When a neutral tellurium-site vacancy in Bi₂SeTe₂ (No. 166) (35-atom host supercell, chemical potentials taken from the elemental phases) is calculated with PBE+D3(BJ), the ΔEf is 1.60 eV.
When a neutral carbon-site vacancy in calcium carbide (No. 139) (Ca-rich limit, 48-atom supercell) is calculated with LDA (remark: doubtful: it includes the strain energy of another functional's geometry), the ΔEf is 3.36 eV.